Simulation summary

A surface Zr atom (bonded to 6 O, and to F of the adsorbate; 1.6 Å below the adsorbate-free surface's top heavy atom) beside intact adsorbed SF6 on hydroxylated m-ZrO2(-111) at a bridging OH coverage of 4.5 nm⁻² (adsorption density 0.75 nm⁻²) was studied in PBEsol ΔSCF on r2SCAN+rVV10 geometries (remark: its lab check passed, but had no case like this; its calibration, in a metal, may not carry over; less sure for a transition metal in a compound), where its core-level Zr 3d5/2 binding energy (from the vacuum level of the adsorbate-free surface, calibrated to one measured line) equals 185.61 eV.

Within r2SCAN ΔSCF on r2SCAN+rVV10 geometries, a Cl atom (in CH3Cl2Si; bonded to Si, and to Ti of the surface; one of 2 alike) of reacted SiMeCl3 (split into CH3Cl2Si (on Si and Ti) and Cl (on Ti)) on bare C54-TiSi2(001) (coverage 0.64 per nm²) (remark: its lab check passed, but had no case like this; the thin slab distorts; the surface is metastable, as it has a lower form; other products may be lower) is found to have a core-level Cl 2p3/2 binding energy (from the Fermi level, calibrated to one measured line) of 200.20 eV.

The etch step CF4(g) → CF2 (on 1 N) + 2 F (each on 1 Si), with the surface's Si-N formed (CF4 breaking its C-F bond) on clean (0001) facet of β-Si3N4 (1.50 nm^2 surface supercell) was studied in transition-state theory on HSE06-D3(BJ)//r2SCAN+rVV10 (remark: not checked against measurements; the surface is metastable, as it has a lower form), where its log10 of the rate of crossing the barrier in s⁻¹ (from the gas at 1 Torr, per free site, 25 °C) equals -9.3, its log10 of the rate of crossing the barrier in s⁻¹ (from the gas at 1 Torr, per free site, 250 °C) equals -4.1, its log10 of the rate of crossing the barrier in s⁻¹ (from the gas at 1 Torr, per free site, 600 °C) equals -1.1, its log10 of the rate constant of crossing the barrier in s⁻¹ (from the adsorbed state, 25 °C) equals -2.2, its log10 of the rate constant of crossing the barrier in s⁻¹ (from the adsorbed state, 250 °C) equals 4.5 and its log10 of the rate constant of crossing the barrier in s⁻¹ (from the adsorbed state, 600 °C) equals 8.2.

Within r2SCAN meta-GGA, a Zn atom (bonded to 4 O; 3.34 Å from the defect) at interstitial H (charge +1; as a hydroxyl; nearest metals Ga at 2.2 Å, Ga at 2.4 Å, Ga at 2.6 Å, Ga at 3.1 Å and Zn at 3.3 Å) in amorphous oxide of Ga and Zn in the atomic ratio 2:1 (remark: such values missed their lab check; a learned potential made the glass) is found to have a quadrupole coupling C_Q of ⁶⁷Zn of 16.3 MHz and a field-gradient asymmetry η of 0.28.

the cleavage reaction N2H4(a) → 2 NH2(a) on the C6H6-covered Mo(110) facet (1.7 C6H6 per square nanometre) (cell cross-section 1.75 nm^2) was studied in rev-vdW-DF2 (remark: this method missed its lab check on clean surfaces' barriers), where its activation barrier from the adsorbed reactant equals 0.21 eV and its reverse activation barrier from the separately adsorbed products equals 3.04 eV.

A pair made of a missing gallium atom and antisite arsenic on the gallium sublattice (VGa–AsGa) in gallium(III) arsenide (GaAs) (charge -2, spin 1/2, about Cs symmetry, nucleus: Ga with 4 As at 2.45 to 2.46 Å, 10.23 Å from the atom with the most spin, mean of 2 alike) was studied in HSE06 hybrid DFT (remark: the isotropic part lacks core polarization), where its isotropic ⁶⁹Ga hyperfine coupling a equals 49.4 MHz and its axial ⁶⁹Ga hyperfine coupling b (A∥ = a + 2b) equals 1.32 MHz.

The 36 Zn atoms in amorphous oxide of In and Zn in the atomic ratio 1:1 (defect-free, melt-quenched sample 7) was studied in LAK on r2SCAN geometries (remark: such values missed their lab check; a learned potential made the glass), where its mean size of the quadrupole coupling C_Q of ⁶⁷Zn (over all) equals 21.0 MHz and its mean size of the quadrupole coupling C_Q of ⁶⁷Zn (over the 35 bonded to 4 O) equals 20.8 MHz.

Within rev-vdW-DF2, the band of the Si-H stretch of SiH bonded to Ge and two Si (one mode per cell) beside the reacting site before the step SiH2Cl2(g) → SiH2Cl* + Cl* (at two bonded surface atoms (bare Si and bare Ge)) on otherwise H-covered Si(110) (1.3 nm² cell) (remark: not checked against measurements) is found to have an infrared intensity (per cell, field normal to the surface) of 5.7 km/mol.

Ti–O bond cleavage in Ti(OH)3-OTi(OH)3 (a cluster model of TiO2) by F⁻ in aqueous solution (6 additional explicit water molecules, 1 M etchant, pathway in which the metal first binds the incoming group) was studied in LC-ωPBE-D3(BJ)/SMD//B3LYP-D4 (remark: this method missed its lab check; the change with temperature is unreliable; the metal has fewer neighbors than in many solids, so may react far more easily than its film; the metal may hold too few waters; ωB97M-V's barriers on metals are below measured ones; forms with a further bridge, which can be much lower, were left out), where its log10 of the Eyring rate per bond in s⁻¹ (80 °C, 1 mol/L of etchant) equals 7.2.

gaseous Ru(C6H6)(cod) (name: (benzene)(1,5-cyclooctadiene)ruthenium) was studied in G0W0@ωB97X-D3(BJ)//ωB97X-D3(BJ) (remark: not checked against measurements), where its binding energy of occupied level 25 (counted from the highest, with levels of like energy grouped) equals 20.6 eV, its binding energy of occupied level 26 (counted from the highest, with levels of like energy grouped) equals 21.2 eV, its binding energy of occupied level 27 (counted from the highest, with levels of like energy grouped) equals 23.2 eV, its binding energy of occupied level 28 (counted from the highest, with levels of like energy grouped) equals 23.7 eV, its binding energy of occupied level 29 (counted from the highest, with levels of like energy grouped) equals 24.1 eV and its binding energy of occupied level 30 (counted from the highest, with levels of like energy grouped) equals 25.1 eV.

A Si atom (bonded to 2 H, and to 2 O and 2 Hf of the surface) of intact adsorbed SiH2 on amorphous HfO2 with 6.7 OH groups/nm² (adsorption density 0.84 nm⁻²) was studied in PBEsol ΔSCF on r2SCAN+rVV10 geometries (remark: its lab check passed, but had no case like this; one small patch, and a learned potential made the glass; at best metastable, as a reacted form is lower; a bond of the surface opens), where its core-level Si 2p3/2 binding energy (from the vacuum level of the adsorbate-free surface, calibrated to one measured line) equals 105.04 eV.

Within PBE0-D3(BJ) on r2SCAN+rVV10 geometries, the reaction Si-O + HBr → Si-Br + H-O of one molecule with one Si-O bond in BPSG oxide with atomic ratios B/Si = 3/14 and P/Si = 2/14 (simulation cell Si28B6P4O75) (r(Si–O) = 1.62 Å, θ(Si–O–B) = 123°, one bond selected for low E_TS, attacked Si CN = 4 (O), leaving O CN = 1 (B) + 1 (Si)) (remark: not checked against measurements; the glass is a bond-switching model) is found to have an energy of the molecule beside the bond before it reacts (relative to the free gas and the empty glass) of -0.32 eV.